{"compound": "VB", "space_group": "Pnma", "method": "HSE06", "lowest zone-center optical phonon frequency (negative if imaginary) [cm-1]": 277.6}
{"compound": "LiFeBr4", "space_group": "I-4", "method": "HSE06", "lowest zone-center optical phonon frequency (negative if imaginary) [cm-1]": 30.25}
{"compound": "C1 Si1 Sn1", "space_group": "Imm2", "system": "+2.4% biaxial strain in the (001) plane", "method": "r²SCAN", "lowest zone-center optical phonon frequency (negative if imaginary) [cm-1]": 94.32}
{"compound": "layered hexagonal MgMoN2", "method": "r²SCAN", "lowest zone-center optical phonon frequency (negative if imaginary) [cm-1]": 124.6, "Tr(κ_L)/3 at room temperature [W/m·K]": 54.11, "lattice thermal conductivity perpendicular to the c axis at room temperature [W/m·K]": 65.88, "lattice contribution to the c-axis thermal conductivity at room temperature [W/m·K]": 30.56, "mean κ_lat of the monoisotopic crystal at room temperature [W/m·K]": 66.11}
{"compound": "C1 Ge3 Si6 Sn2", "space_group": "C2", "system": "-1.6% biaxial strain in the (001) plane", "method": "PBEsol", "lowest zone-center optical phonon frequency (negative if imaginary) [cm-1]": 65.38}
{"compound": "Mo2BP", "space_group": "P63/mmc", "method": "PBEsol", "lowest zone-center optical phonon frequency (negative if imaginary) [cm-1]": 128.3, "basal-plane resistivity due to electron-phonon scattering at room temperature [uOhm cm]": 48.14, "phonon-induced electrical resistivity in the c direction at room temperature [uOhm cm]": 29.75, "EPC constant λ": 1.239, "electron mean free path (EMFP) at room temperature [nm]": 2.292}
{"compound": "Fe3Sn2Pb", "space_group": "P-6m2", "method": "MACE-MPA-0 (machine-learned potential)", "lowest zone-center optical phonon frequency (negative if imaginary) [cm-1]": 71.83}
{"compound": "Al3 Co1 Ge2 Sc3", "space_group": "P-62m", "system": "+0.5% biaxial strain in the (10-10) plane", "method": "SevenNet-l3i5 (machine-learned potential)", "lowest zone-center optical phonon frequency (negative if imaginary) [cm-1]": 119.7}
{"compound": "B19 TiPt", "method": "HSE12s+SOC", "lowest zone-center optical phonon frequency (negative if imaginary) [cm-1]": 76.62}
{"compound": "Ga2 In1 Sn1", "space_group": "Fm-3m", "method": "PBEsol", "lowest zone-center optical phonon frequency (negative if imaginary) [cm-1]": 85.05}
{"compound": "As1 Ga1 In4 Sb4", "space_group": "R3m", "method": "PBEsol", "lowest zone-center optical phonon frequency (negative if imaginary) [cm-1]": 25.65}
{"compound": "C6N4", "space_group": "P21/c", "system": "at 1.5 GPa", "method": "PET-OMat-S+D3(BJ) (machine-learned potential)", "lowest zone-center optical phonon frequency (negative if imaginary) [cm-1]": 63.63}
{"compound": "Br2 H3 I1 Te3 Th3", "space_group": "Cm", "method": "HSE06+D3(BJ)", "lowest zone-center optical phonon frequency (negative if imaginary) [cm-1]": 56.95}
{"compound": "PdGa", "space_group": "Pnma", "system": "on the lattice of PdSn", "method": "r²SCAN", "lowest zone-center optical phonon frequency (negative if imaginary) [cm-1]": 29.54}
{"compound": "F4 N2 Ta1", "space_group": "P-1", "method": "rVV10", "lowest zone-center optical phonon frequency (negative if imaginary) [cm-1]": 26.59}
{"compound": "Sn6S5Se", "space_group": "C2/m", "method": "r²SCAN", "lowest zone-center optical phonon frequency (negative if imaginary) [cm-1]": -82.23}